Computed values

According to a dielectric-dependent hybrid with spin–orbit coupling, the interface of Ba<sub>0.5</sub>Pb<sub>0.5</sub>Zr<sub>0.25</sub>Sn<sub>0.75</sub>O<sub>3</sub> with LaLuO<sub>3</sub> on a (001) Ba<sub>0.5</sub>Pb<sub>0.5</sub>Zr<sub>0.25</sub>Sn<sub>0.75</sub>O<sub>3</sub> substrate has an E<sub>v</sub>(Ba<sub>0.5</sub>Pb<sub>0.5</sub>Zr<sub>0.25</sub>Sn<sub>0.75</sub>O<sub>3</sub>) - E<sub>v</sub>(LaLuO<sub>3</sub>) of -0.398 eV, a calculated band gap E<sub>g</sub> of Ba<sub>0.5</sub>Pb<sub>0.5</sub>Zr<sub>0.25</sub>Sn<sub>0.75</sub>O<sub>3</sub> of 4.325 eV and a calculated band gap E<sub>g</sub> of LaLuO<sub>3</sub> of 6.610 eV. According to HSE06 with spin–orbit coupling, the interface of ZnSe<sub>0.375</sub>Te<sub>0.625</sub> with InP on a (110) InP substrate has an E<sub>v</sub>(ZnSe<sub>0.375</sub>Te<sub>0.625</sub>) - E<sub>v</sub>(InP) of 0.187 eV, a calculated band gap E<sub>g</sub> of ZnSe<sub>0.375</sub>Te<sub>0.625</sub> of 1.838 eV and a calculated band gap E<sub>g</sub> of InP of 1.384 eV. At the a dielectric-dependent hybrid with spin–orbit coupling level, the interface of β-Al<sub>0.25</sub>Ga<sub>1.75</sub>O<sub>3</sub> with β-Al<sub>1.25</sub>In<sub>0.5</sub>Ga<sub>0.25</sub>O<sub>3</sub> on a (001) β-In<sub>0.25</sub>Ga<sub>1.75</sub>O<sub>3</sub> substrate (remark: this method failed a lab check: barrier for holes) shows an E<sub>v</sub>(β-Al<sub>0.25</sub>Ga<sub>1.75</sub>O<sub>3</sub>) - E<sub>v</sub>(β-Al<sub>1.25</sub>In<sub>0.5</sub>Ga<sub>0.25</sub>O<sub>3</sub>) of 0.219 eV. At the HSE06 with spin–orbit coupling level, the interface of Zn<sub>0.9375</sub>Cd<sub>0.0625</sub>S<sub>0.5625</sub>Se<sub>0.4375</sub> with Ge on a (110) Ge substrate shows an E<sub>v</sub>(Zn<sub>0.9375</sub>Cd<sub>0.0625</sub>S<sub>0.5625</sub>Se<sub>0.4375</sub>) - E<sub>v</sub>(Ge) of -1.757 eV, a calculated band gap E<sub>g</sub> of Zn<sub>0.9375</sub>Cd<sub>0.0625</sub>S<sub>0.5625</sub>Se<sub>0.4375</sub> of 2.433 eV and a calculated band gap E<sub>g</sub> of Ge of 0.716 eV. At the HSE06 with spin–orbit coupling level, the interface of GaAs<sub>0.9375</sub>P<sub>0.0625</sub> with Ge on a (110) Ge substrate shows an E<sub>v</sub>(GaAs<sub>0.9375</sub>P<sub>0.0625</sub>) - E<sub>v</sub>(Ge) of -0.603 eV, a calculated band gap E<sub>g</sub> of GaAs<sub>0.9375</sub>P<sub>0.0625</sub> of 1.350 eV and a calculated band gap E<sub>g</sub> of Ge of 0.716 eV. According to HSE06 with spin–orbit coupling, the interface of In<sub>0.0625</sub>Al<sub>0.9375</sub>N with Al<sub>0.8125</sub>Ga<sub>0.1875</sub>N on a (0001) GaN substrate (remark: this method failed a lab check: barrier for holes) has an E<sub>v</sub>(In<sub>0.0625</sub>Al<sub>0.9375</sub>N) - E<sub>v</sub>(Al<sub>0.8125</sub>Ga<sub>0.1875</sub>N) of -0.052 eV. At the HSE06 with spin–orbit coupling level, the interface of In<sub>0.5625</sub>Al<sub>0.125</sub>Ga<sub>0.3125</sub>As<sub>0.75</sub>Sb<sub>0.25</sub> with InAs on a (110) InAs substrate shows an E<sub>v</sub>(In<sub>0.5625</sub>Al<sub>0.125</sub>Ga<sub>0.3125</sub>As<sub>0.75</sub>Sb<sub>0.25</sub>) - E<sub>v</sub>(InAs) of 0.204 eV and a calculated band gap E<sub>g</sub> of InAs of 0.300 eV. According to a dielectric-dependent hybrid with spin–orbit coupling, the interface of β-Al<sub>0.5</sub>In<sub>0.25</sub>Ga<sub>1.25</sub>O<sub>3</sub> with β-Al<sub>0.75</sub>Ga<sub>1.25</sub>O<sub>3</sub> on a (001) β-Al<sub>0.5</sub>In<sub>0.25</sub>Ga<sub>1.25</sub>O<sub>3</sub> substrate (remark: this method failed a lab check: barrier for holes) has an E<sub>v</sub>(β-Al<sub>0.5</sub>In<sub>0.25</sub>Ga<sub>1.25</sub>O<sub>3</sub>) - E<sub>v</sub>(β-Al<sub>0.75</sub>Ga<sub>1.25</sub>O<sub>3</sub>) of 0.088 eV. At the a dielectric-dependent hybrid with spin–orbit coupling level, the interface of SrGeO<sub>3</sub> with LaAlO<sub>3</sub> on a (001) SrGeO<sub>3</sub> substrate shows an E<sub>v</sub>(SrGeO<sub>3</sub>) - E<sub>v</sub>(LaAlO<sub>3</sub>) of -0.056 eV, a calculated band gap E<sub>g</sub> of SrGeO<sub>3</sub> of 2.571 eV and a calculated band gap E<sub>g</sub> of LaAlO<sub>3</sub> of 5.641 eV. According to HSE06 with spin–orbit coupling, the interface of In<sub>0.1875</sub>Al<sub>0.375</sub>Ga<sub>0.4375</sub>N with GaN on a (10−10) GaN substrate (remark: this method failed a lab check: barrier for holes) has an E<sub>v</sub>(In<sub>0.1875</sub>Al<sub>0.375</sub>Ga<sub>0.4375</sub>N) - E<sub>v</sub>(GaN) of -0.100 eV. According to a dielectric-dependent hybrid with spin–orbit coupling, the interface of K<sub>0.5</sub>Na<sub>0.5</sub>NbO<sub>3</sub> with SrZrO<sub>3</sub> on a (001) BaTiO<sub>3</sub> substrate has an E<sub>v</sub>(K<sub>0.5</sub>Na<sub>0.5</sub>NbO<sub>3</sub>) - E<sub>v</sub>(SrZrO<sub>3</sub>) of 0.525 eV, a calculated band gap E<sub>g</sub> of K<sub>0.5</sub>Na<sub>0.5</sub>NbO<sub>3</sub> of 2.956 eV and a calculated band gap E<sub>g</sub> of SrZrO<sub>3</sub> of 5.901 eV. At the HSE06 with spin–orbit coupling level, the interface of Hg<sub>0.0625</sub>Mg<sub>0.9375</sub>S with Si<sub>0.09375</sub>Ge<sub>0.90625</sub> on a (110) Ge substrate shows an E<sub>v</sub>(Hg<sub>0.0625</sub>Mg<sub>0.9375</sub>S) - E<sub>v</sub>(Si<sub>0.09375</sub>Ge<sub>0.90625</sub>) of -2.918 eV, a calculated band gap E<sub>g</sub> of Hg<sub>0.0625</sub>Mg<sub>0.9375</sub>S of 3.793 eV and a calculated band gap E<sub>g</sub> of Si<sub>0.09375</sub>Ge<sub>0.90625</sub> of 0.749 eV. According to a dielectric-dependent hybrid with spin–orbit coupling, the interface of KNbO<sub>3</sub> with PbTi<sub>0.25</sub>Ge<sub>0.75</sub>O<sub>3</sub> on a (001) SrTiO<sub>3</sub> substrate has an E<sub>v</sub>(KNbO<sub>3</sub>) - E<sub>v</sub>(PbTi<sub>0.25</sub>Ge<sub>0.75</sub>O<sub>3</sub>) of -1.019 eV, a calculated band gap E<sub>g</sub> of KNbO<sub>3</sub> of 2.983 eV and a calculated band gap E<sub>g</sub> of PbTi<sub>0.25</sub>Ge<sub>0.75</sub>O<sub>3</sub> of 2.620 eV. According to a dielectric-dependent hybrid with spin–orbit coupling, the interface of LaSc<sub>0.25</sub>In<sub>0.75</sub>O<sub>3</sub> with KTaO<sub>3</sub> on a (001) LaSc<sub>0.25</sub>In<sub>0.75</sub>O<sub>3</sub> substrate has an E<sub>v</sub>(LaSc<sub>0.25</sub>In<sub>0.75</sub>O<sub>3</sub>) - E<sub>v</sub>(KTaO<sub>3</sub>) of -0.097 eV, a calculated band gap E<sub>g</sub> of LaSc<sub>0.25</sub>In<sub>0.75</sub>O<sub>3</sub> of 5.433 eV and a calculated band gap E<sub>g</sub> of KTaO<sub>3</sub> of 3.526 eV. According to a dielectric-dependent hybrid with spin–orbit coupling, β-Al0.25In0.5Ga1.25O3/β-In0.25Ga1.75O3 on β-In0.25Ga1.75O3(−201) (remark: this method failed a lab check: barrier for holes) has an E<sub>v</sub>(β-Al<sub>0.25</sub>In<sub>0.5</sub>Ga<sub>1.25</sub>O<sub>3</sub>) - E<sub>v</sub>(β-In<sub>0.25</sub>Ga<sub>1.75</sub>O<sub>3</sub>) of 0.214 eV. According to a dielectric-dependent hybrid with spin–orbit coupling, Ba0.5Ca0.5HfO3/KTaO3 on GdScO3(001) has an E<sub>v</sub>(Ba<sub>0.5</sub>Ca<sub>0.5</sub>HfO<sub>3</sub>) - E<sub>v</sub>(KTaO<sub>3</sub>) of -0.081 eV, a calculated band gap E<sub>g</sub> of Ba<sub>0.5</sub>Ca<sub>0.5</sub>HfO<sub>3</sub> of 5.859 eV and a calculated band gap E<sub>g</sub> of KTaO<sub>3</sub> of 3.798 eV.